reaction Ir(MeCp)(chd)* → Ir(cyclo[C(CH2)CHCHCHCH])(chd)* + H* on Ir(211) precovered with 5.5 H per nm², 1.82 nm² cell, chd: 1,3-cyclohexadiene by harmonic transition-state theory on optB88-vdW//rev-vdW-DF2 (remark: the same calculation in rev-vdW-DF2 missed its lab check on clean surfaces' barriers; an adsorbate's ring lies on the surface, and has nearly left its metal; may be too fast, as any rise to the separated fragments isn't counted) => log10 of the rate constant of the forward reaction in s⁻¹ at 200 °C 6.9, log10 of the rate constant of the forward reaction in s⁻¹ at 300 °C 8.0, log10 of the rate constant of the forward reaction in s⁻¹ at 400 °C 8.8
reaction HI* → H* + I* on Si-terminated NbSi2(10-12) precovered with 5.2 I per nm², 1.53 nm² surface supercell by r2SCAN+rVV10//rev-vdW-DF2 (remark: the same calculation in rev-vdW-DF2 missed its lab check on clean surfaces' barriers; the surface itself rearranges; the saddle is mainly another motion than the bond's breaking) => forward activation barrier from the adsorbed reactant 0.18 eV, reverse barrier height, E_b,rev, from products at infinite separation on the surface 1.38 eV, coverage-induced shift of the transition-state energy from its clean-surface value, both relative to the gas phase 0.05 eV
an N vacancy with added F near the interface of Si2N2O on Si(001), 0.2 Å into the Si from interface 1 by HISS (remark: one site in one model; shallow levels aren't counted) => energetically favored charge state with E_F at the VBM of silicon 2 e, stable charge state with the Fermi level at the conduction band minimum of Si 0.00 e
In-Zn-O in the amorphous phase (In:Zn at. ratio 5:1), O atom (bonded to 3 In and 1 Zn; to 2 In and 1 Zn without the defect; 3.33 Å from the defect) at interstitial H (charge -1; as a hydroxyl; nearest metals In at 2.4 Å, Zn at 2.5 Å, In at 2.7 Å, In at 2.9 Å and In at 2.9 Å) by LAK on r2SCAN geometries (remark: such values missed their lab check; a learned potential made the glass; it may ionize in a larger cell; metals trap two of the electrons, and in HSE06 such forms are almost never as stable as charge +1) => ¹⁷O quadrupolar coupling constant C_Q -1.27 MHz
alpha-quartz SiO2 (P3221), S on O's site next to a vacancy of Si, charge -1, spin 1/2, about C1 symmetry, nucleus: Si with 4 O at 1.58 to 1.65 Å, 3.23 Å from the atom with the most spin by r2SCAN on HSE06 geometries (remark: this charge is never the stable one; the isotropic part lacks core polarization) => isotropic ²⁹Si hyperfine parameter A_iso 0.57 MHz, A_dip(²⁹Si) (A∥ = A_iso + 2A_dip) -2.87 MHz
amorphous In-Ga-Zn oxide (In:Ga:Zn = 3:1:1), Ga atom (bonded to 4 O; 3.37 Å from the defect) at an O vacancy holding one H (charge +1; as H on metal; the missing O was bonded to 2 In and 1 Ga; nearest metals Ga at 1.8 Å, In at 2.1 Å, In at 2.6 Å, In at 3.2 Å and In at 3.7 Å) by LAK on r2SCAN geometries (remark: such values missed their lab check; a learned potential made the glass) => gallium-71 quadrupolar coupling C_Q -15.9 MHz
O vacancy near the interface of amorphous Al2O3 on monolayer MoS2, 6.2 Å from interface 1 in a-Al2O3, coordinated by 3 Al by HSE06+D3(BJ) (remark: one site in one model; one charge is only metastable; this method missed its lab check; includes rebonding) => vertical 0→+1 CTL above the VBM of 1L MoS2 0.67 eV, energy gained by relaxing the defect in charge state +1 from the geometry of charge state 0 1.83 eV, mass-weighted displacement ΔQ between charge states +1 and 0 5.7 amu^½ Å
ZnInGaO4 (R3m), vacancy on Ga's site, ordered model, charge -3 by r2SCAN + T-matrix (remark: not checked against measurements; the defect's scattering is probably a little low; a charged defect's resonance can depend on the cell's size; the real, disordered material conducts heat much less well; a lower structure may have been missed; this charge state may not be the stable one) => first (lowest) phonon-scattering resonance frequency, from phase shifts, whether sharp or broad 2.2 THz